Relaxed structures from a DFT study of SiH2CH3 adsorbed on Si-terminated tetragonal MoSi2(112) precovered with 5.6 I per nm²

They can include metastable forms and reference structures, such as a clean host or a free molecule. Learned potentials proposed many of the starting structures, and made any amorphous part.

A slab (CH5I7Mo24Si61), relaxed in rev-vdW-DF2 with the first 48 atoms held:
98
Lattice="12.8556 0 0 -3.222 9.6417 0 0 0 25" pbc="T T F"
Si 3.178 3.18 6
Si 9.606 3.18 6
Si -0.039 6.394 6
Si 6.389 6.394 6
Si 3.172 9.608 6
Si 9.6 9.608 6
Si 5.609 2.397 6.673
Si 12.036 2.397 6.673
Si 2.392 5.611 6.673
Si 8.82 5.611 6.673
Si -0.825 8.825 6.673
Si 5.603 8.825 6.673
Mo 1.581 1.583 7.321
Mo 8.009 1.583 7.321
Mo 4.793 4.797 7.321
Mo 11.22 4.797 7.321
Mo 1.576 8.011 7.321
Mo 8.004 8.011 7.321
Si 3.982 0.769 7.968
Si 10.41 0.769 7.968
Si 0.765 3.983 7.968
Si 7.193 3.983 7.968
Si 3.977 7.197 7.968
Si 10.404 7.197 7.968
Si 3.196 3.199 8.641
Si 9.624 3.199 8.641
Si -0.02 6.413 8.641
Si 6.407 6.413 8.641
Si 3.191 9.627 8.641
Si 9.619 9.627 8.641
Mo 5.597 2.385 9.289
Mo 12.024 2.385 9.289
Mo 2.38 5.599 9.289
Mo 8.808 5.599 9.289
Mo -0.836 8.813 9.289
Mo 5.591 8.813 9.289
Si 1.57 1.571 9.937
Si 7.997 1.571 9.937
Si 4.781 4.785 9.937
Si 11.209 4.785 9.937
Si 1.564 7.999 9.937
Si 7.992 7.999 9.937
Si 4 0.787 10.609
Si 10.428 0.787 10.609
Si 0.784 4.001 10.609
Si 7.212 4.001 10.609
Si 3.995 7.215 10.609
Si 10.423 7.215 10.609
Mo 3.179 3.198 11.237
Mo 9.635 3.198 11.245
Mo -0.01 6.393 11.287
Mo 6.388 6.403 11.258
Mo 3.19 9.604 11.257
Mo 9.628 9.636 11.254
Si 5.578 2.401 11.892
Si 12.038 2.405 11.873
Si 2.346 5.63 11.872
Si 8.836 5.605 11.855
Si -0.808 8.84 11.879
Si 5.6 8.828 11.86
Si 1.618 1.631 12.623
Si 4.903 4.736 12.634
Si 8.023 1.562 12.74
Si 11.226 4.779 12.727
Si 8.008 8.002 12.715
Si 1.615 8.012 12.773
Mo 10.445 0.784 13.105
Mo 7.265 3.997 13.124
Mo 10.401 7.229 13.098
Mo 4.017 0.803 13.17
Mo 4.066 7.243 13.242
Mo 0.796 3.95 13.276
Si 9.643 3.129 13.834
Si 6.484 6.31 13.835
Si -0.16 6.658 13.828
Si 3.211 9.553 13.829
Si 9.62 9.565 13.821
Si 3.021 5.064 14.126
Si 5.999 8.671 14.435
Si -0.734 2.21 14.485
Si 6.018 2.198 14.479
Si 2.986 2.728 14.453
Si 9.026 5.531 14.464
Si -0.895 8.976 14.524
I 0.212 5.175 15.835
H 3.024 5.296 15.766
Si 3.899 6.735 15.755
H 5 5.924 16.366
H 1.76 7.689 16.57
I 6.593 2.088 16.92
I 6.25 8.638 16.949
I 11.776 2.051 16.979
I 2.79 2.73 16.994
I 8.989 5.489 16.964
C 2.778 7.615 16.974
I -1.099 8.602 17.008
H 3.146 8.633 17.157
H 2.747 7.068 17.929

A slab (CH5I7Mo24Si61), relaxed in rev-vdW-DF2 with the first 48 atoms held:
98
Lattice="12.8556 0 0 -3.222 9.6417 0 0 0 25" pbc="T T F"
Si 3.178 3.18 6
Si 9.606 3.18 6
Si -0.039 6.394 6
Si 6.389 6.394 6
Si 3.172 9.608 6
Si 9.6 9.608 6
Si 5.609 2.397 6.673
Si 12.036 2.397 6.673
Si 2.392 5.611 6.673
Si 8.82 5.611 6.673
Si -0.825 8.825 6.673
Si 5.603 8.825 6.673
Mo 1.581 1.583 7.321
Mo 8.009 1.583 7.321
Mo 4.793 4.797 7.321
Mo 11.22 4.797 7.321
Mo 1.576 8.011 7.321
Mo 8.004 8.011 7.321
Si 3.982 0.769 7.968
Si 10.41 0.769 7.968
Si 0.765 3.983 7.968
Si 7.193 3.983 7.968
Si 3.977 7.197 7.968
Si 10.404 7.197 7.968
Si 3.196 3.199 8.641
Si 9.624 3.199 8.641
Si -0.02 6.413 8.641
Si 6.407 6.413 8.641
Si 3.191 9.627 8.641
Si 9.619 9.627 8.641
Mo 5.597 2.385 9.289
Mo 12.024 2.385 9.289
Mo 2.38 5.599 9.289
Mo 8.808 5.599 9.289
Mo -0.836 8.813 9.289
Mo 5.591 8.813 9.289
Si 1.57 1.571 9.937
Si 7.997 1.571 9.937
Si 4.781 4.785 9.937
Si 11.209 4.785 9.937
Si 1.564 7.999 9.937
Si 7.992 7.999 9.937
Si 4 0.787 10.609
Si 10.428 0.787 10.609
Si 0.784 4.001 10.609
Si 7.212 4.001 10.609
Si 3.995 7.215 10.609
Si 10.423 7.215 10.609
Mo 9.608 3.201 11.243
Mo 3.184 3.204 11.274
Mo -0.024 6.386 11.277
Mo 6.409 6.387 11.279
Mo 3.198 9.632 11.255
Mo 9.618 9.614 11.273
Si 11.99 2.409 11.844
Si 5.614 2.397 11.871
Si 2.403 5.611 11.858
Si 8.752 5.66 11.865
Si -0.829 8.822 11.871
Si 5.618 8.822 11.887
Si 8.035 1.607 12.59
Si -1.464 4.742 12.602
Si 1.615 1.57 12.723
Si 4.821 4.787 12.7
Si 1.605 8.012 12.722
Si 8.021 8.006 12.782
Mo 4.021 0.783 13.106
Mo 10.421 0.793 13.145
Mo 3.994 7.226 13.087
Mo -2.37 7.24 13.217
Mo 7.218 3.923 13.281
Mo 0.848 4.015 13.271
Si 0.065 6.395 13.848
Si 3.221 9.55 13.834
Si 9.671 9.499 13.845
Si 3.277 3.135 13.861
Si 6.288 6.646 13.856
Si 9.515 4.873 13.974
Si -0.573 2.067 14.246
Si 2.76 5.518 14.45
Si 5.706 2.175 14.493
Si 9.321 2.61 14.494
Si -0.459 8.736 14.463
Si 5.583 8.936 14.577
I 6.624 5.095 15.839
I 10.101 6.386 15.973
I 0.282 3.364 16.19
H 11.234 0.125 16.942
I 2.636 5.922 16.948
Si 5.74 8.674 16.947
I 5.4 1.965 16.997
I 9.278 2.643 17.041
I -0.652 9.013 16.973
H 5.399 7.258 17.277
H 8.086 8.063 17.459
C 7.504 8.994 17.535
H 4.698 9.513 17.604
H 7.505 9.317 18.587

A slab (CH5I7Mo24Si61), relaxed in rev-vdW-DF2 with the first 48 atoms held:
98
Lattice="12.8556 0 0 -3.222 9.6417 0 0 0 25" pbc="T T F"
Si 3.178 3.18 6
Si 9.606 3.18 6
Si -0.039 6.394 6
Si 6.389 6.394 6
Si 3.172 9.608 6
Si 9.6 9.608 6
Si 5.609 2.397 6.673
Si 12.036 2.397 6.673
Si 2.392 5.611 6.673
Si 8.82 5.611 6.673
Si -0.825 8.825 6.673
Si 5.603 8.825 6.673
Mo 1.581 1.583 7.321
Mo 8.009 1.583 7.321
Mo 4.793 4.797 7.321
Mo 11.22 4.797 7.321
Mo 1.576 8.011 7.321
Mo 8.004 8.011 7.321
Si 3.982 0.769 7.968
Si 10.41 0.769 7.968
Si 0.765 3.983 7.968
Si 7.193 3.983 7.968
Si 3.977 7.197 7.968
Si 10.404 7.197 7.968
Si 3.196 3.199 8.641
Si 9.624 3.199 8.641
Si -0.02 6.413 8.641
Si 6.407 6.413 8.641
Si 3.191 9.627 8.641
Si 9.619 9.627 8.641
Mo 5.597 2.385 9.289
Mo 12.024 2.385 9.289
Mo 2.38 5.599 9.289
Mo 8.808 5.599 9.289
Mo -0.836 8.813 9.289
Mo 5.591 8.813 9.289
Si 1.57 1.571 9.937
Si 7.997 1.571 9.937
Si 4.781 4.785 9.937
Si 11.209 4.785 9.937
Si 1.564 7.999 9.937
Si 7.992 7.999 9.937
Si 4 0.787 10.609
Si 10.428 0.787 10.609
Si 0.784 4.001 10.609
Si 7.212 4.001 10.609
Si 3.995 7.215 10.609
Si 10.423 7.215 10.609
Mo 3.194 3.176 11.249
Mo 6.415 6.41 11.24
Mo 9.639 3.205 11.254
Mo -0.034 6.418 11.255
Mo 3.172 9.618 11.252
Mo 9.62 9.607 11.28
Si -0.8 2.406 11.88
Si 5.609 2.384 11.884
Si 2.366 5.609 11.895
Si 8.82 5.613 11.871
Si 5.623 8.823 11.858
Si -0.891 8.873 11.87
Si -1.597 4.832 12.61
Si 1.736 7.958 12.591
Si 4.814 4.783 12.715
Si 8.003 7.986 12.723
Si 1.606 1.598 12.761
Si 7.994 1.568 12.759
Mo 10.415 0.795 13.103
Mo 7.223 3.994 13.095
Mo 4.062 7.214 13.129
Mo 4.056 0.833 13.232
Mo 0.801 4.016 13.18
Mo 10.428 7.143 13.278
Si 12.716 0.194 13.833
Si 9.628 3.124 13.822
Si 3.237 3.15 13.805
Si 6.432 6.327 13.83
Si 3.25 9.542 13.85
Si -0.127 8.136 13.996
Si 5.962 2.288 14.508
Si 12.002 2.505 14.526
Si 2.814 5.424 14.484
Si 8.911 5.392 14.474
Si -0.292 5.864 14.536
Si 5.847 8.708 14.466
I 9.803 8.323 15.825
I 3.435 0.249 15.986
H 8.092 1.998 16.618
Si 6.619 1.754 16.736
H 6.409 0.279 16.873
I 3.324 5.13 16.933
I 11.957 2.138 17.013
I 8.544 5.145 16.966
I 5.955 8.463 16.966
I -0.454 5.959 17.051
H 5.968 3.713 18.15
C 5.888 2.621 18.233
H 4.83 2.356 18.365
H 6.444 2.294 19.127

A slab (CH5I7Mo24Si61), relaxed in rev-vdW-DF2 with the first 48 atoms held:
98
Lattice="12.8556 0 0 -3.222 9.6417 0 0 0 25" pbc="T T F"
Si 3.178 3.18 6
Si 9.606 3.18 6
Si -0.039 6.394 6
Si 6.389 6.394 6
Si 3.172 9.608 6
Si 9.6 9.608 6
Si 5.609 2.397 6.673
Si 12.036 2.397 6.673
Si 2.392 5.611 6.673
Si 8.82 5.611 6.673
Si -0.825 8.825 6.673
Si 5.603 8.825 6.673
Mo 1.581 1.583 7.321
Mo 8.009 1.583 7.321
Mo 4.793 4.797 7.321
Mo 11.22 4.797 7.321
Mo 1.576 8.011 7.321
Mo 8.004 8.011 7.321
Si 3.982 0.769 7.968
Si 10.41 0.769 7.968
Si 0.765 3.983 7.968
Si 7.193 3.983 7.968
Si 3.977 7.197 7.968
Si 10.404 7.197 7.968
Si 3.196 3.199 8.641
Si 9.624 3.199 8.641
Si -0.02 6.413 8.641
Si 6.407 6.413 8.641
Si 3.191 9.627 8.641
Si 9.619 9.627 8.641
Mo 5.597 2.385 9.289
Mo 12.024 2.385 9.289
Mo 2.38 5.599 9.289
Mo 8.808 5.599 9.289
Mo -0.836 8.813 9.289
Mo 5.591 8.813 9.289
Si 1.57 1.571 9.937
Si 7.997 1.571 9.937
Si 4.781 4.785 9.937
Si 11.209 4.785 9.937
Si 1.564 7.999 9.937
Si 7.992 7.999 9.937
Si 4 0.787 10.609
Si 10.428 0.787 10.609
Si 0.784 4.001 10.609
Si 7.212 4.001 10.609
Si 3.995 7.215 10.609
Si 10.423 7.215 10.609
Mo 3.207 3.197 11.244
Mo 9.608 3.203 11.249
Mo -0.039 6.406 11.256
Mo 6.41 6.396 11.294
Mo 3.202 9.633 11.259
Mo 9.618 9.6 11.257
Si 5.609 2.401 11.87
Si 12.007 2.394 11.893
Si 2.412 5.605 11.855
Si 8.751 5.658 11.876
Si -0.835 8.82 11.866
Si 5.613 8.838 11.906
Si 8.043 1.619 12.601
Si -1.476 4.739 12.579
Si 1.6 1.567 12.728
Si 4.797 4.784 12.728
Si 1.579 8.003 12.725
Si 8.042 8.03 12.756
Mo 4.015 0.78 13.101
Mo 0.845 3.996 13.122
Mo 3.964 7.225 13.104
Mo 10.447 0.797 13.167
Mo -2.371 7.249 13.24
Mo 7.216 3.927 13.271
Si 3.213 3.141 13.829
Si 0.053 6.328 13.838
Si 6.256 6.708 13.842
Si 3.197 9.576 13.83
Si 9.653 9.567 13.825
Si 9.527 4.876 13.984
Si -0.415 2.21 14.477
Si 5.622 2.246 14.486
Si 9.333 2.612 14.51
Si 2.559 5.552 14.47
Si -0.447 8.713 14.454
Si 5.515 9.003 14.6
I 6.659 5.163 15.802
I 10.093 6.424 15.99
I 0.093 2.084 16.93
Si 5.402 8.591 16.945
I 5.217 2.143 16.981
I 9.09 2.598 17.026
I 2.421 5.473 16.969
H 4.89 7.191 17.043
I -0.245 8.69 16.962
H 7.748 7.928 17.413
H 4.354 9.475 17.534
H 10.76 0.024 17.723
C 7.06 8.683 17.823
H 6.917 8.469 18.894

A slab (CH5I7Mo24Si61), relaxed in rev-vdW-DF2 with the first 48 atoms held:
98
Lattice="12.8556 0 0 -3.222 9.6417 0 0 0 25" pbc="T T F"
Si 3.178 3.18 6
Si 9.606 3.18 6
Si -0.039 6.394 6
Si 6.389 6.394 6
Si 3.172 9.608 6
Si 9.6 9.608 6
Si 5.609 2.397 6.673
Si 12.036 2.397 6.673
Si 2.392 5.611 6.673
Si 8.82 5.611 6.673
Si -0.825 8.825 6.673
Si 5.603 8.825 6.673
Mo 1.581 1.583 7.321
Mo 8.009 1.583 7.321
Mo 4.793 4.797 7.321
Mo 11.22 4.797 7.321
Mo 1.576 8.011 7.321
Mo 8.004 8.011 7.321
Si 3.982 0.769 7.968
Si 10.41 0.769 7.968
Si 0.765 3.983 7.968
Si 7.193 3.983 7.968
Si 3.977 7.197 7.968
Si 10.404 7.197 7.968
Si 3.196 3.199 8.641
Si 9.624 3.199 8.641
Si -0.02 6.413 8.641
Si 6.407 6.413 8.641
Si 3.191 9.627 8.641
Si 9.619 9.627 8.641
Mo 5.597 2.385 9.289
Mo 12.024 2.385 9.289
Mo 2.38 5.599 9.289
Mo 8.808 5.599 9.289
Mo -0.836 8.813 9.289
Mo 5.591 8.813 9.289
Si 1.57 1.571 9.937
Si 7.997 1.571 9.937
Si 4.781 4.785 9.937
Si 11.209 4.785 9.937
Si 1.564 7.999 9.937
Si 7.992 7.999 9.937
Si 4 0.787 10.609
Si 10.428 0.787 10.609
Si 0.784 4.001 10.609
Si 7.212 4.001 10.609
Si 3.995 7.215 10.609
Si 10.423 7.215 10.609
Mo 3.188 9.596 11.248
Mo 9.624 9.64 11.246
Mo 3.171 3.204 11.258
Mo 9.636 3.198 11.251
Mo -0.009 6.389 11.31
Mo 6.386 6.403 11.258
Si 5.579 2.388 11.899
Si 12.028 2.401 11.872
Si 8.841 5.601 11.86
Si 2.334 5.656 11.872
Si -0.811 8.837 11.871
Si 5.597 8.819 11.861
Si 1.613 1.616 12.633
Si 4.942 4.739 12.582
Si 8.023 1.564 12.725
Si 11.23 4.798 12.75
Si 1.607 8.015 12.732
Si 8.005 7.989 12.733
Mo 10.435 0.775 13.102
Mo 7.267 3.996 13.123
Mo 10.411 7.233 13.097
Mo 4.023 0.779 13.176
Mo 4.058 7.254 13.23
Mo 0.785 3.939 13.331
Si 9.629 3.149 13.836
Si 6.465 6.322 13.845
Si 3.225 9.567 13.801
Si 9.6 9.588 13.801
Si -0.116 6.618 13.873
Si 3.07 4.919 14.002
Si 6.071 2.19 14.503
Si 12.035 2.231 14.48
Si 3.004 2.649 14.507
Si 8.942 5.593 14.478
Si 5.98 8.7 14.458
Si -0.963 8.992 14.5
H 0.8 3.997 15.196
Si -0.079 5.26 15.745
H -1.513 4.881 15.799
I 3.364 6.597 15.946
I 6.625 1.872 16.928
I 6.226 8.634 16.948
I 11.826 2.135 16.992
I 2.872 2.636 17.023
I 8.741 5.467 16.984
I -1.268 8.584 16.971
C 0.544 5.55 17.495
H 0.901 6.575 17.637
H 1.322 4.832 17.775
H -0.344 5.39 18.127

A slab (I7Mo24Si60), relaxed in rev-vdW-DF2 with the first 48 atoms held:
91
Lattice="12.8556 0 0 -3.222 9.6417 0 0 0 25" pbc="T T F"
Si 3.178 3.18 6
Si 9.606 3.18 6
Si -0.039 6.394 6
Si 6.389 6.394 6
Si 3.172 9.608 6
Si 9.6 9.608 6
Si 5.609 2.397 6.673
Si 12.036 2.397 6.673
Si 2.392 5.611 6.673
Si 8.82 5.611 6.673
Si -0.825 8.825 6.673
Si 5.603 8.825 6.673
Mo 1.581 1.583 7.321
Mo 8.009 1.583 7.321
Mo 4.793 4.797 7.321
Mo 11.22 4.797 7.321
Mo 1.576 8.011 7.321
Mo 8.004 8.011 7.321
Si 3.982 0.769 7.968
Si 10.41 0.769 7.968
Si 0.765 3.983 7.968
Si 7.193 3.983 7.968
Si 3.977 7.197 7.968
Si 10.404 7.197 7.968
Si 3.196 3.199 8.641
Si 9.624 3.199 8.641
Si -0.02 6.413 8.641
Si 6.407 6.413 8.641
Si 3.191 9.627 8.641
Si 9.619 9.627 8.641
Mo 5.597 2.385 9.289
Mo 12.024 2.385 9.289
Mo 2.38 5.599 9.289
Mo 8.808 5.599 9.289
Mo -0.836 8.813 9.289
Mo 5.591 8.813 9.289
Si 1.57 1.571 9.937
Si 7.997 1.571 9.937
Si 4.781 4.785 9.937
Si 11.209 4.785 9.937
Si 1.564 7.999 9.937
Si 7.992 7.999 9.937
Si 4 0.787 10.609
Si 10.428 0.787 10.609
Si 0.784 4.001 10.609
Si 7.212 4.001 10.609
Si 3.995 7.215 10.609
Si 10.423 7.215 10.609
Mo 3.185 3.191 11.242
Mo 9.634 3.198 11.248
Mo 6.399 6.401 11.244
Mo 3.185 9.617 11.247
Mo -0.015 6.4 11.288
Mo 9.621 9.637 11.258
Si 5.579 2.396 11.886
Si 12.038 2.404 11.877
Si 2.341 5.624 11.889
Si 8.833 5.607 11.855
Si -0.816 8.847 11.879
Si 5.605 8.826 11.859
Si 1.61 1.632 12.645
Si 4.909 4.751 12.581
Si 8.009 1.563 12.734
Si 1.615 8.035 12.731
Si 11.223 4.786 12.766
Si 7.978 7.993 12.762
Mo 10.429 0.779 13.128
Mo 7.255 3.998 13.122
Mo 4.047 7.224 13.137
Mo 10.388 7.233 13.101
Mo 4.014 0.817 13.165
Mo 0.799 3.954 13.246
Si 9.615 3.148 13.837
Si 6.41 6.328 13.845
Si -0.186 6.694 13.811
Si 3.214 9.535 13.844
Si 9.593 9.595 13.829
Si 3.062 5.17 14.156
Si 3.01 2.82 14.404
Si 5.964 2.225 14.469
Si 12.053 2.308 14.49
Si 8.908 5.62 14.46
Si 5.795 8.742 14.472
Si -0.938 9.036 14.529
I 0.593 5.33 15.797
I 6.575 2.077 16.892
I 9 5.599 16.948
I 11.707 2.12 16.969
I 2.822 2.864 16.964
I 5.789 8.406 16.952
I -0.94 8.676 17.014
